Computed values

H₂O₂-induced oxidation in water of the In–As linkage in an In(OH)₂(H₂O)–AsH₂ cluster representing InAs, 3 further explicit waters, etchant at 1 mol/L, multistep oxidation by PBE0-D3(BJ)/SMD//B3LYP-D4 (remark: this method missed its lab check; includes the metal's uptake of water; the metal may hold too few waters) => Gibbs energy of the intermediate relative to the separated reactants (with the bond whole and no new group other than water on the metal after the oxidant has split, 25 °C) -262.0 kJ/mol, Gibbs energy of the second transition state relative to the separated reactants (In-As breaks, 25 °C) -248.3 kJ/mol
aqueous Y-O scission with F⁻ as the etching species (YCl₂(H₂O)-OY(OH)₂(H₂O) cluster for Y₂O₃), 3 further explicit waters, etchant at 1 mol/L, a path on which the metal first binds the new group by r2SCAN-D4/SMD//B3LYP-D4 (remark: this method missed its lab check; includes the metal's uptake of water; the metal may hold too few waters; forms with a further bridge, which can be much lower, were left out) => Gibbs energy of the intermediate relative to the separated reactants (with the bond whole and a new group other than water on the metal, 25 °C) -114.5 kJ/mol, Gibbs energy of the second transition state relative to the separated reactants (Y-O breaks and H transfer, 25 °C) -68.2 kJ/mol, Gibbs energy of the product complex relative to the separated reactants (25 °C) -81.3 kJ/mol